We ran rev-vdW-DF2 on the reaction AlH3(N(CH3)3)* → AlH3* + N(CH3)3* on Al-terminated Al3Ti(110) precovered with 7.1 CH3 per nm² (cell cross-section 1.4 nm^2) (remark: this method missed its lab check on clean surfaces' barriers; the layer has a lower arrangement that the search missed; the search may have missed a lower arrangement of the layer; the layer is metastable) and found that its apparent activation energy relative to the gas-phase reactant is -0.63 eV and its ΔE_a,app (covered − clean), with gas-phase reference states is 0.26 eV.